Simulation summary

## a-N0.5714Si0.4286, Si-site Au, site-to-site average
r2SCAN results
remark: the same calculation in HSE06 failed its lab check in oxides; a learned potential made the glass
(0/-) charge transition level above the VBM: 0.47 eV
(-/2-) charge transition level above the VBM: 1.65 eV
(2-/3-) charge transition level above the VBM: 1.98 eV
(-/3-) charge transition level above the VBM: 1.81 eV

## a-Y0.4O0.6, O-site S, site-to-site average
HSE06 results
remark: this method failed its lab check; a learned potential made the glass
(2+/+) charge transition level above the VBM: 2.44 eV
(2+/+) charge transition level below the CBM: 2.72 eV
(+/0) charge transition level above the VBM: 0.98 eV
(+/0) charge transition level below the CBM: 4.18 eV
(2+/0) charge transition level above the VBM: 1.71 eV
(2+/0) charge transition level below the CBM: 3.45 eV